Simulation summary

According to HSE06, Sc2InGaO6 (R3) (remark: doubtful: it includes the strain energy of another functional's geometry) has an energy relative to the composition-weighted average of ScInO3 and ScGaO3 in their R3c forms of 12.00 meV/atom.